4H-SiC (P63mc), Mg on Si's site next to P on C's site, on the quasi-cubic site of C and the quasi-cubic site of Si, net spin 3 μB at charge +2 and 2 μB at charge +1 | HSE06 + one-dimensional multiphonon theory (remark: the spin is unsure; such values missed their lab check badly, and real capture can be far faster) | direct non-radiative multiphonon capture cross-section for holes at 300 K, defect initially in charge state +1 2.1e-18 cm² | direct non-radiative multiphonon capture cross-section for holes at 150 K, defect initially in charge state +1 2.9e-19 cm² | direct non-radiative multiphonon capture cross-section for holes at 450 K, defect initially in charge state +1 5.6e-18 cm² | direct multiphonon hole capture coefficient at 300 K for the defect in charge state +1 1.9e-11 cm³/s | Ea(σp) near 300 K, q = +1 before capture 0.07 eV
wurtzite GaN (P63mc), As on N's site next to B on Ga's site, net spin 1 μB at charge +1 and 0 μB at charge 0 | r²SCAN + one-dimensional multiphonon theory with HSE06 coupling (remark: other routes probably dominate; such values missed their lab check badly, and real capture can be far faster) | direct nonradiative multiphonon electron capture cross section at T = 300 K, initial charge state +1 4e-23 cm²